Calculated properties

Crystal	Space group	Case	expt.	Functional	Remark	Result
Cs2LiY(BH4)6	Fm-3, No. 202	-	-	r2SCAN meta-GGA	-	formation energy per atom -0.40 eV atom⁻¹
BaSrCa2Sb2O	I4mm, No. 107	absolute temperature 300 K	-	r²SCAN+rVV10	-	cutoff frequency for 50% of the phonon heat transport in 100 nm grains 63 1/cm; cutoff frequency for 90% of the phonon heat transport in 100 nm grains 186 1/cm
18H-SiC	P3m1, No. 156	-	-	r2SCAN meta-GGA	-	Kurtz–Perry effective second-harmonic generation coefficient d_KP 5.88 pm/V; max. d_SHG (all polarizations parallel) 9.39 pm/V; Miller's ratio 0.033 pm/V
MgCdZn2Te4	I-42m	-	-	r²SCAN+rVV10 and r²SCAN	-	C11 59.5 GPa; C12 38.2 GPa; C13 38.6 GPa; C33 63.7 GPa; C44 23.5 GPa; C66 25.5 GPa
Mg4SiS6	Cc, No. 9	-	-	r2SCAN meta-GGA	signs depend on the cell's orientation	e31 component of the piezoelectric stress tensor -0.32 C m⁻²; e32 component of the piezoelectric stress tensor -0.24 C m⁻²; e33 component of the piezoelectric stress tensor 0.21 C m⁻²; e35 component of the piezoelectric stress tensor 0.03 C m⁻²
gasparite-(La) (LaAsO4)	-	absolute temperature 600 K	-	r2SCAN meta-GGA	-	lattice thermal conductivity κ_L 1.6 W/(m·K); isotopically pure lattice thermal conductivity 1.6 W/(m·K); phonon thermal conductivity for a grain size of 100 nm 1.5 W/(m·K); phonon thermal diffusivity 0.58 mm²/s; isochoric heat capacity per unit volume 2.72 MJ/(m³ K); heat-capacity-weighted anharmonic phonon linewidth as a percentage of frequency 4.9
Tl2SnF6	P-3m1, No. 164	-	-	r2SCAN meta-GGA	without LO-TO splitting	highest-frequency Γ mode without LO–TO splitting 555 1/cm
CrN2	P-6m2, No. 187	-	-	r²SCAN with spin–orbit coupling	The undoped crystal's own electrons and holes change the coefficient by 10 μV/K or more up to 10¹⁸ per cm³ at 600 K and up to 10¹⁹ at 900 K, and the second set's often at heavier doping and lower temperature too. Those values hang on the gap, and on giving electrons and holes the same relaxation time. r2SCAN usually makes a gap too narrow. HSE06 gives these bands a gap of 0.47 eV	Seebeck coefficient α at 300 K without doping 283 uV/K; Seebeck coefficient α at 600 K without doping 170 uV/K; Seebeck coefficient α at 900 K without doping 137 uV/K
Fe2P	P-62m, No. 189	-	formation enthalpy = -39 kcal/mol (298 K)	r2SCAN meta-GGA	-	formation energy per atom -0.31 eV atom⁻¹
stannite-type Cu2ZnSiSe4	-	-	-	r2SCAN meta-GGA	-	phonon cut-off frequency ν_max 417 1/cm; zone-center wavenumber ν_LO of the highest longitudinal mode 417 1/cm; phonon band center 173 1/cm; Debye temperature from the mean phonon frequency 332 K; width of the largest phonon bandgap 153 1/cm; zero-point energy 32.2 meV atom⁻¹
SmAuSn	P63mc, No. 186	holes	-	HSE06 hybrid DFT	-	Seebeck coefficient S at T = 300 K and doping concentration 1e+18 cm⁻³ -16 uV/K; Seebeck coefficient S at T = 300 K and doping concentration 1e+19 cm⁻³ -16 uV/K; Seebeck coefficient S at T = 300 K and doping concentration 1e+20 cm⁻³ -9 uV/K
Mg2GaVO6	R3, No. 146	absolute temperature 600 K	-	r2SCAN meta-GGA	-	phonon thermal conductivity along the a axis 2.3 W/(m·K); lattice contribution to the b-axis thermal conductivity 2.3 W/(m·K); lattice thermal conductivity along the c axis 2.3 W/(m·K)
Pb5Zr3Ti2O15	Cmm2, No. 35	-	-	r2SCAN meta-GGA	has imaginary modes	lowest phonon frequency ω_min (imaginary shown as negative) -47 1/cm; phonon cut-off frequency ν_max 851 1/cm; zone-center wavenumber ν_LO of the highest longitudinal mode 790 1/cm
Zn2NiSeO6	C2/c, No. 15	-	-	r²SCAN+U	-	F_vib(50 K) 71 meV atom⁻¹; F_vib(100 K) 70 meV atom⁻¹; F_vib(200 K) 62 meV atom⁻¹; F_vib(298 K) 47 meV atom⁻¹; F_vib(600 K) -34 meV atom⁻¹; F_vib(1000 K) -196 meV atom⁻¹
Rb3FeS3	P21/c	-	-	r²SCAN+rVV10	-	first moment of the normalized rubidium partial phonon density of states 74 1/cm; first moment of the normalized iron partial phonon density of states 207 1/cm; first moment of the normalized sulfur partial phonon density of states 199 1/cm
YIn3Se4	R-3m, No. 166	absolute temperature 300 K	-	r²SCAN+rVV10	-	intragranular κ_lat along the a axis (grain size 100 nm) 0.92 W/(m·K); lattice thermal conductivity κ_L of an individual 100 nm crystallite along the b axis 0.92 W/(m·K); lattice thermal conductivity κ_L of an individual 100 nm crystallite along the c axis 0.47 W/(m·K)